At the evGW0@r²SCAN level, Cl₄Ge₂H₂ in P2₁/c, monoclinic shows a computed energy gap of 7.3 eV.
At the DFT (PBEsol) level, BaCdSr₂Te₄ in P2/m, monoclinic shows a bulk modulus B0 of 35 GPa.